Simulation summary

Task: estimate the DFT (r2SCAN) result for paratellurite (O$_{2}$Te).
Answer: electron self-trapping energy 0.48 eV and self-trapped electron level depth 2.58 eV

Task: estimate the r2SCAN+rVV10 result for Cd$_{4}$GdHg$_{6}$LiSe$_{8}$Te$_{4}$ (P1).
Answer: V/N 31 Å³ per atom

Q: What does hybrid DFT (HSE06) give for Ni$_{3}$Sb$_{4}$Zr$_{3}$ (I$\bar{4}$3d)?
A: The calculated direct gap E$_{g}$^dir is 0.90 eV.

Q: What does DFT (r2SCAN) give for Ag$_{2}$Au$_{3}$O$_{10}$Sc$_{5}$ (Cmcm)?
A: The V/N is 14 Å³ per atom.

Task: estimate the DFT (r2SCAN) result for Cd30SnSe21S11 (Cm).
Answer: net spin moment 0.0 μB per atom

Q: What does r2SCAN+rVV10 give for Rb3LuF6 (Ia-3)?
A: The ΔE$_{f}$ is -3.5 eV per atom.

Q: What does hybrid DFT (HSE06) give for Hf$_{4}$O$_{16}$SbZr$_{3}$ (P1)?
A: The calculated band-gap energy is 2.6 eV.

Q: What does DFT (r2SCAN) give for C$_{4}$N$_{8}$NaSr$_{2}$Y (P$\bar{1}$)?
A: The ρ$_{calc}$ is 3.12 g/cm³, the E$_{hull}$ (compound itself excluded from the hull) is 45 meV atom⁻¹ and the energy of cohesion is 5.73 eV per atom.

Q: What does DFT (r2SCAN) give for Ga$_{2}$Ni$_{3}$Si (P$\bar{3}$m1)?
A: The ΔE$_{f}$ is -0.3 eV per atom.

Q: What does r2SCAN+rVV10 give for the (201) Nb$_{3}$S$_{6}$Ti surface (Pmma)?
A: The surface energy σ is 1.3 J/m².

Q: What does hybrid DFT (HSE06) give for CdNa$_{2}$S$_{4}$Sn (I$\bar{4}$)?
A: The calculated band-gap energy is 3.0 eV.

Q: What does r2SCAN+U give for Cr$_{3}$O$_{6}$Sb (P2/c)?
A: The shear modulus of elasticity is 82 GPa and the elastic modulus (E) is 207 GPa.

Q: What does DFT (r2SCAN) give for ordered CoSn$_{1.75}$Ge$_{0.25}$ (Amm2)?
A: The net spin moment is 0.0 μB per atom.

Q: What does DFT (r2SCAN) give for C$_{6}$Ir$_{2}$Ti$_{7}$ (R$\bar{3}$m)?
A: The V/N is 11 Å³ per atom.

Task: estimate the r2SCAN+rVV10 result for In$_{3}$Sb$_{2}$ (P$\bar{3}$m1).
Answer: ΔE$_{f}$ 0.1 eV per atom

Task: estimate the r2SCAN+rVV10 result for Cs$_{3}$S$_{4}$Se (C2).
Answer: calculated band-gap energy 1.8 eV

Q: What does DFT (r2SCAN) give for FeNi$_{2}$Rh (P4/mmm)?
A: The V/N is 12 Å³ per atom.

Q: What does hybrid DFT (HSE06) give for Rb2ZnSnO4 (Pca21)?
A: The calculated band-gap energy is 3.7 eV.

Task: estimate the DFT (r2SCAN) result for BeK$_{2}$S$_{2}$ (Ibam).
Answer: STH binding energy 0.31 eV and depth of the hole polaron level 1.37 eV

Task: estimate the G0W0@r2SCAN, before the exciton result for LiBaAl3N4 (P42/m).
Answer: calculated G₀W₀ quasiparticle gap (excitonic effects neglected) 4.03 eV

Task: estimate the DFT (r2SCAN) result for the (111) surface of Sc3ZrN (Pm-3m).
Answer: work function Φ 3.7 eV

Task: estimate the HSE06, as a correction to r2SCAN+rVV10 result for the (0001) Ba$_{7}$F$_{8}$S$_{3}$ surface (R$\bar{3}$m) (against: CdTe).
Answer: HSE06 ionization potential 5.00 eV and electron affinity χ calculated with HSE06 0.52 eV

Task: estimate the DFT (r2SCAN) result for AgAl$_{2}$AuO$_{4}$ (P2/m).
Answer: net spin moment 0.0 μB per atom

Q: What does DFT (r2SCAN) give for Li$_{3}$NbO$_{4}$ (Pnma)?
A: The electron self-trapping energy is 1.03 eV, the self-trapped electron level depth is 2.26 eV and the depth of the small electron polaron state localised on niobium is 2.26 eV.